Calculated properties

According to r2SCAN+rVV10, KMn4AsSe3 [C2/m] has a density of 4.48 g cm⁻³, a formation energy ΔE_cp relative to the most competing phases of 35 meV atom⁻¹ and an energy of cohesion of 3.76 eV atom⁻¹.